Formula, System, Method, Remark, Result
interstitial H at the Σ9 (221)[1-10] symmetric tilt grain boundary in fluorite CoSi2, 1 solute atom per 1.27 nm², r²SCAN, not checked against measurements, "change in ideal work of separation per segregant atom, Rice-Wang thermodynamic model, segregant at its most favourable site on either fracture surface (negative if embrittling) -0.67 eV; change in work of separation per area, solute in the most favourable surface site on either side of the fracture -0.08 J/m2; free-surface segregation energy ΔE_seg^FS in CoSi2, relative to the solute on an interstitial bulk site, for the most stable site on either fracture surface (negative = segregation favored) -1.36 eV"
interstitial C near the interface of SiO2 on 4H-SiC(1-100), "5.7 Å into the amorphous SiO2 from interface 1, bonded to 1 O + 1 Si at charge +2, bonded to 1 O + 2 Si at charge -2", HSE06, one site in one model; this method missed its lab check, isotropic C-13 hyperfine coupling of the atom with the most spin at charge state +1 262.2 MHz